According to r2SCAN with HSE06 band edges, a Nb-for-Sn substitution in trigonal BiSnSbO₆ (space group P3̄1c, No. 163) has a number of unpaired electrons in the +1 charge state of 0.00, a number of unpaired electrons in the 0 charge state of 1 and a number of unpaired electrons in the -1 charge state of 0.00.
According to r2SCAN with HSE06 band edges, a F-for-O substitution in huntite CaMg₃(CO₃)₄ (9e site (0.86, 0, 0.5)) has a number of unpaired electrons in the +1 charge state of 0.00, a number of unpaired electrons in the 0 charge state of 1 and a number of unpaired electrons in the -1 charge state of 0.00.
According to r2SCAN with HSE06 band edges, a P-site vacancy in trigonal Mg₂ZnP₂ (space group P3m1, No. 156) (Wyckoff position 1a (0, 0, 0.61)) (remark: further charges may be stable) has a number of unpaired electrons in the +3 charge state of 0.00, a number of unpaired electrons in the +2 charge state of 1, a number of unpaired electrons in the +1 charge state of 0.00, a number of unpaired electrons in the 0 charge state of 1 and a number of unpaired electrons in the -1 charge state of 0.00.
At the r2SCAN+rVV10 with HSE06 band edges level, antisite O on the Sn sublattice in cubic antiperovskite Sr₃SnO (remark: further charges may be stable) shows a number of unpaired electrons in the +1 charge state of 1.
At the r2SCAN+rVV10 with HSE06 band edges level, a P-site vacancy in rhombohedral Ca₈AsP₃I₄ (space group R3̄m, No. 166) (remark: further charges may be stable) shows a number of unpaired electrons in the +2 charge state of 1 and a number of unpaired electrons in the +1 charge state of 0.00.
According to r2SCAN with HSE06 band edges, a Pt-for-Si substitution in β-trisilicon tetranitride has a number of unpaired electrons in the +2 charge state of 0.00, a number of unpaired electrons in the +1 charge state of 1, a number of unpaired electrons in the 0 charge state of 0.00, a number of unpaired electrons in the -1 charge state of 1, a number of unpaired electrons in the -2 charge state of 0.00 and a number of unpaired electrons in the -3 charge state of 1.
At the r2SCAN+rVV10 with HSE06 band edges level, an O-site vacancy in orthorhombic vanadia (V₂O₅) (space group Pnma, No. 62) (4c lattice site at (0.29, 0.25, 0.88) in reduced coordinates) (remark: further charges may be stable) shows a number of unpaired electrons in the +2 charge state of 0.00 and a number of unpaired electrons in the +1 charge state of 1.
At the r2SCAN with HSE06 band edges level, a Li-for-Sr substitution in tetragonal strontium tungsten oxide (SrWO₄) (space group P4/nbm, No. 125) shows a number of unpaired electrons in the +1 charge state of 0.00, a number of unpaired electrons in the 0 charge state of 1 and a number of unpaired electrons in the -1 charge state of 0.00.
According to r2SCAN with HSE06 band edges, a N-for-O substitution in monoclinic K₂ZrGe₂O₇ (space group C2/c, No. 15) (4e site (0, 0.14, 0.25)) (remark: further charges may be stable) has a number of unpaired electrons in the +3 charge state of 0.00, a number of unpaired electrons in the 0 charge state of 1 and a number of unpaired electrons in the -1 charge state of 0.00.
At the r2SCAN with HSE06 band edges level, a Ni-for-Zn substitution in monoclinic Cu₂ZnSiTeS₃ (space group Cm, No. 8) (remark: further charges may be stable) shows a number of unpaired electrons in the 0 charge state of 2 and a number of unpaired electrons in the -1 charge state of 1.
At the r2SCAN with HSE06 band edges level, a Lu self-interstitial in M'-lutetium orthotantalate shows a number of unpaired electrons in the +3 charge state of 0.00, a number of unpaired electrons in the +2 charge state of 1, a number of unpaired electrons in the +1 charge state of 0.00, a number of unpaired electrons in the 0 charge state of 1 and a number of unpaired electrons in the -1 charge state of 0.00.
According to r2SCAN with HSE06 band edges, an O-site vacancy in orthorhombic AgMgVO₄ (space group Pnma, No. 62) (4c lattice site at (0.38, 0.25, 0.71) in reduced coordinates) (remark: further charges may be stable) has a number of unpaired electrons in the +2 charge state of 0.00, a number of unpaired electrons in the +1 charge state of 1, a number of unpaired electrons in the 0 charge state of 0.00 and a number of unpaired electrons in the -1 charge state of 1.